First-principles data

Q: What does r²SCAN give for La3ZnSi3 [Cmcm]?
A: The net moment is 0.14 μB per atom.

Q: What does r2SCAN+rVV10 give for Li3Pd4 [R-3]?
A: The net moment is 0.00 μB per atom.

Task: estimate the HSE06+D3 result for Ag2CdSiSe4 [Pmn21].
Answer: net moment 0.00 μB per atom

Q: What does r²SCAN give for CaPt [Pm-3m]?
A: The net moment is 0.00 μB per atom.

Task: estimate the r²SCAN result for YAl3N4 [Cm].
Answer: net moment 0.00 μB per atom

Task: estimate the r2SCAN+U result for KV(HPO4)(PO4) [Pc] (remark: the magnetic order is undecided).
Answer: net moment 0.08 μB per atom

Q: What does r2SCAN+rVV10 give for Sc3SbSe2 [C2/c]?
A: The net moment is 0.00 μB per atom.

Q: What does r²SCAN give for La3Cu2 [C2/m] (remark: the magnetic order is undecided)?
A: The net moment is 0.00 μB per atom.